Computed values

crystal; space group; experiment; theory; static dielectric constant ε0
NiCu2F9; C2, no. 5; -; r2SCAN+U and PBEsol+U; 10.4
NbO2; I41/a; NbO2 (low-temperature phase (distorted rutile), I41/a): static permittivity = 28 (in the basal plane, 298 K, IR reflectance oscillator fit); r2SCAN; 28.0
Y2ScAlO6; P21/c; -; r2SCAN; 19.5
TlSCN (thallium(I) thiocyanate); Pbcm, no. 57; -; r2SCAN; 21.7
Zn2MgS3; Imm2, no. 44; -; r2SCAN; 7.8
weberite-type calcium pyroantimonate; -; -; r2SCAN; 16.6
Cr3B7O13Br; F-43c; -; r2SCAN+U and HSE06; 9.2
phe-beryllium phosphorus nitride; -; -; r2SCAN; 8.2
PtCaGeO6; P-31c, no. 163; -; PBEsol+U; 28.9
SbAsSe3; Pnma, no. 62; -; r2SCAN and r2SCAN+rVV10; 88.3
A-type lanthanum(III) oxide; -; static permittivity = 30 (hexagonal); r2SCAN; 26.1
MnCuP2O7; C2, no. 5; -; r2SCAN+U and HSE06; 20.5
Bi2O2(C4O4); C2/m; -; r2SCAN and r2SCAN+rVV10; 14.9
Fe2Cu2Sr3O5Se2; I4/mmm, no. 139; -; r2SCAN and PBEsol+U; 24.3
Ga2TeS4; I4/m; -; r2SCAN and r2SCAN+rVV10; 16.6
MgCu2SiSe3S; Cm, no. 8; -; r2SCAN; 9.0